With r2SCAN+D3(BJ), we obtain for Zn$_{5}$MgSe$_{6}$ in P3m1 an orientationally averaged effective hole mass (harmonic average) of 0.384 m0.